When silver(I) tricyanomethanide (Ima2) is calculated with r2SCAN+rVV10, the elastic constant (C11) is 56.5 GPa, the elastic constant (C12) is 22.1 GPa, the elastic constant (C13) is 50.8 GPa, the elastic constant (C22) is 21.4 GPa, the elastic constant (C23) is 23.6 GPa and the elastic constant (C33) is 65.0 GPa.